First-principles data

Si3CO8 (#5) was studied in DFT-PBEsol, where its hole mass (harmonic mean over directions) equals 2.242 m_e, its shear modulus (Hill average) equals 49.64 GPa and its Young's modulus (Hill average) equals 99.07 GPa.

CrVK2F8 (#13) was studied in PBE+U, where its net moment equals 0.42 μB/atom.

CoCd2MgO4 (#8) (uniaxial strain ε = -3% along [001]) was studied in HSEsol, where its net moment equals 0.00 μB/atom.

Co3Fe (#221) was studied in WC, where its density of states within about 0.2 eV of the Fermi level equals 1.028 states/eV per atom, its spin polarisation near the Fermi level equals -64.95 %, its largest spin moment on one atom equals 2.556 μB and its energy relative to the Cmmm structure equals -7.40 meV/atom.

Within LAK, a freestanding sheet of InAgI2 (-1.6% uniaxial strain along the shortest lattice vector) (remark: doubtful: the k-points may have missed a band edge, or a crossing of bands) is found to have a mean electron mass of 0.57 m_e.

HfZrCa2O6 (#99) was studied in PBE0 (remark: doubtful: it includes the strain energy of another functional's geometry), where its energy relative to the P4/mmm structure equals -49.90 meV/atom.

ScGe2NbO8 (I-4) was studied in MACE-MPA-0 (machine-learned potential), where its bulk modulus equals 195 GPa.

Within MACE-MPA-0 (machine-learned potential), cubic BiLi3 (remark: without LO-TO splitting) is found to have a top optical phonon of 320 cm-1.